First-principles data

compound & space group & theory & remark & energy relative to the composition-weighted average of La$_{3}$Cu$_{2}$ and La$_{3}$Ni$_{2}$ in their I4/mmm forms [meV atom⁻¹] \\
\hline
CuLa$_{3}$Ni & Cmcm & PBEsol & doubtful: the cell and its end members may not have kept one structure & 4.656 \\